Computed values

Tm8Pb15CaSb8O48 [P1] by r2SCANh (remark: 4f levels left out) => computed band gap 4.02 eV